Calculations on the gas-phase ion-pair formation e⁻ + Hf(CH2Ph)Cl3 → HfCl3⁻ + CH2Ph⁺ + e⁻ with r2SCAN-D4//ωB97X-D3(BJ) (remark: not checked against measurements) yield a 0 K thermochemical threshold energy of 9.05 eV.
With r2SCAN-D4//ωB97X-D3(BJ), we obtain for the GeF4⁺ + NH3 + 2e⁻ channel in electron ionization of gas-phase GeF4(NH3) (remark: not checked against measurements) a 0 K thermochemical threshold energy of 15.08 eV.
With ωB97M-V//ωB97X-D3(BJ), we obtain for the gas-phase ion-pair formation e⁻ + GeMe3(SiH3) → GeMe3⁺ + SiH3⁻ + e⁻ (remark: not checked against measurements) a 0 K thermochemical threshold energy of 7.94 eV.
Calculations on the gas-phase dissociative electron attachment e⁻ + SiMeBr2 → SiBr2 + CH3⁻ with ωB97M-V//ωB97X-D3(BJ) (remark: not checked against measurements) yield a 0 K thermochemical threshold energy of 1.89 eV.